C$_{10}$H$_7$BF$_2$ [P2$_1$/c, No. 14]; r2SCAN+rVV10; m*$_h$,∥c: 1.5 m_e; b-axis hole effective mass: 6.2 m_e; hole effective mass along a*: 13 m_e
AgCl$_6$Na$_2$Sb [R3, No. 146]; r2SCAN+rVV10; hole effective mass m$_h$* in the (001) plane: 1.1 m_e; m*$_h$,∥c: 0.93 m_e
C$_5$H$_{10}$N$_2$O [Cc, No. 9]; r2SCAN+rVV10; m*$_h$,∥c: 1.6 m_e; hole effective mass along a*: 19 m_e
NaO$_8$Se$_2$Tl [C2/m, No. 12]; r²SCAN; b-axis hole effective mass: 1.7 m_e; hole mass m$_h$ at 18 degrees from [10−1]: 3.0 m_e; hole mass m$_h$ at 11 degrees from [101]: 11 m_e
C$_{14}$H$_{10}$CdN$_6$Zn [Cccm, No. 66]; r2SCAN+rVV10; b-axis hole effective mass: 5.0 m_e; hole effective mass along a: 6.0 m_e; m*$_h$,∥c: 6.6 m_e
calcium ferrite-type Al$_2$MgO$_4$; r²SCAN; hole effective mass along a: 1.9 m_e; b-axis hole effective mass: 4.0 m_e; m*$_h$,∥c: 12 m_e
AuGe12Si16P3 [P1]; r²SCAN; effective hole mass along a direction tilted 14° from the c axis: 0.29 m_e; hole mass m$_h$ at 25 degrees from [11−1]: 0.52 m_e; hole mass m$_h$ at 5 degrees from [1−10]: 1.0 m_e
C$_{23}$H$_{14}$N$_2$ [P2$_1$, No. 4]; r2SCAN+rVV10; b-axis hole effective mass: 1.7 m_e
C7H8ClNOZn [P212121]; r2SCAN+rVV10; hole effective mass along a: 11 m_e; b-axis hole effective mass: 20 m_e
C22H13ClN2 [P-1]; r2SCAN+rVV10; hole mass m$_h$ at 5 degrees from [1−10]: 1.2 m_e; effective hole mass along a direction tilted 18° from the c axis: 7.4 m_e
C$_{14}$H$_{12}$N$_4$O$_5$ [P-1, No. 2]; r2SCAN+rVV10; valence-band hole effective mass at an angle of 4° to a: 9.1 m_e; hole mass m$_h$ at 30 degrees from [01−1]: 33 m_e
C$_5$H$_7$N$_3$ [P2$_1$2$_1$2$_1$, No. 19]; r2SCAN+rVV10; m*$_h$,∥c: 3.9 m_e; b-axis hole effective mass: 6.7 m_e; hole effective mass along a: 7.6 m_e
Ga$_2$MgS$_4$ [I-42m, No. 121]; r²SCAN; hole effective mass m$_h$* in the (001) plane: 0.85 m_e; m*$_h$,∥c: 4.8 m_e
C15H16N2O6 [P21]; r2SCAN+rVV10; hole effective mass along a*: 17 m_e; b-axis hole effective mass: 19 m_e
In$_2$Te$_5$(I) [Cc, No. 9]; r2SCAN+rVV10; valence-band hole effective mass at an angle of 28° to the reciprocal axis a*: 0.23 m_e; effective hole mass along a direction tilted 28° from the c axis: 0.65 m_e; b-axis hole effective mass: 3.1 m_e
CuFeSe$_2$ [P-42m, No. 111]; r²SCAN; hole effective mass m$_h$* in the (001) plane: 0.75 m_e; m*$_h$,∥c: 0.61 m_e
C$_{12}$H$_{13}$ClO$_4$ [P-1, No. 2]; r2SCAN+rVV10; hole mass m$_h$ at 18 degrees from [1−11]: 14 m_e; hole mass m$_h$ at 8 degrees from [1−1−1]: 23 m_e; hole mass m$_h$ at 17 degrees from [11−1]: 42 m_e
AlMoO$_6$Sb [P-31c, No. 163]; r²SCAN; hole effective mass m$_h$* in the (001) plane: 10 m_e; m*$_h$,∥c: 11 m_e
Cl$_4$LiSrTl [P2$_1$/m, No. 11]; r2SCAN+rVV10; effective hole mass along a direction tilted 8° from the c axis: 0.96 m_e; b-axis hole effective mass: 2.6 m_e; valence-band hole effective mass at an angle of 8° to the reciprocal axis a*: 3.0 m_e
KAg2RhF6 [R-3]; r²SCAN; hole effective mass m$_h$* in the (001) plane: 9.7 m_e; m*$_h$,∥c: 14 m_e
GdKSSe [R3m, No. 160]; r2SCAN+rVV10; hole effective mass m$_h$* in the (001) plane: 0.65 m_e; m*$_h$,∥c: 3.8 m_e
K2Ga2O(PO4)2 [P-1]; r²SCAN; effective hole mass at 22 degrees from the direction perpendicular to the a–c plane: 4.2 m_e; valence-band hole effective mass at an angle of 22° to the reciprocal axis a*: 7.3 m_e; hole mass m$_h$ at 13 degrees from [11−1]: 15 m_e
Ba2CrPaS6 [P21/c]; r²SCAN; hole effective mass m$_h$* at 7° from the (001) normal: 1.7 m_e; valence-band hole effective mass at an angle of 7° to a: 2.0 m_e; b-axis hole effective mass: 2.2 m_e
O$_4$Pb$_3$ [Pbam, No. 55]; r²SCAN; hole effective mass along a: 0.45 m_e; m*$_h$,∥c: 0.53 m_e; b-axis hole effective mass: 0.91 m_e
In$_3$O$_6$V [R-3, No. 148]; r2SCAN+U; hole effective mass m$_h$* in the (001) plane: 3.4 m_e; m*$_h$,∥c: 3.1 m_e
GeInNbO$_6$ [P4$_2$nm, No. 102]; r²SCAN; hole effective mass m$_h$* in the (001) plane: 1.7 m_e; m*$_h$,∥c: 2.3 m_e
Cl$_3$F$_2$Na$_2$Rb$_3$ [I4/mmm, No. 139]; r2SCAN+rVV10; hole effective mass m$_h$* in the (001) plane: 1.8 m_e
C$_{10}$H$_8$CaF$_4$O$_6$ [C2/c, No. 15]; r2SCAN+rVV10; valence-band hole effective mass at an angle of 5° to a: 30 m_e
Ac3O4At [P4/mmm]; r²SCAN; hole effective mass m$_h$* in the (001) plane: 1.5 m_e
HoPSe2S2 [P-1]; r2SCAN+rVV10; hole mass m$_h$ at 15 degrees from [1−1−1]: 1.0 m_e; hole mass m$_h$ at 13 degrees from [11−1]: 1.5 m_e; hole mass m$_h$ at 17 degrees from [101]: 3.5 m_e
CuC$_4$ONH$_7$Cl [C2/m, No. 12]; r2SCAN+rVV10; m*$_h$,∥c: 2.7 m_e
cristobalite-type GeO$_2$ [P4$_1$2$_1$2, No. 92]; r²SCAN; hole effective mass m$_h$* in the (001) plane: 3.8 m_e; m*$_h$,∥c: 3.7 m_e